First-principles data

HISS run on silicon vacancy close to the interface between a SiO2 overlayer and 4H-SiC(11-20), distance to interface 1: 2.3 Å, within 4H-SiC, site coordination: 4 C (remark: one site in one model; the defect moves or rebonds away from this site; the same calculation in HSE06 missed its lab check) finished: trap energy ET − EV for the -1/-2 transition, with EV of 4H-SiC = 3.02 eV